Calculated properties

Q: What does optB86b-vdW give for RuV2 (P-3m1)?
A: The electronic DOS in a window of about ±0.2 eV centered on the Fermi energy is 0.766 states/eV per atom and the average vF is 4.203 10⁵ m/s.